formula & system & method & remark & O 1s chemical shift in binding energy, referenced to the average of all O sites in the defect-free film [eV] \\
\hline
amorphous In-Ga-Zn-O (In:Ga:Zn = 4:2:3) & O atom (neighbours Zn at 2.00 Å (which has 5 O), In at 2.10 Å (4 O), In at 2.30 Å (5 O), In at 2.31 Å (5 O); 2.6 Å from the defect) at an O vacancy (charge 0; the missing O was bonded to 1 In, 1 Ga and 1 Zn; nearest metals Ga at 1.6 Å, Zn at 1.7 Å, In at 2.3 Å, In at 3.0 Å and Zn at 3.1 Å) & HSE06 ΔSCF on r²SCAN geometries & not checked against measurements; a learned potential made the glass & 0.00 \\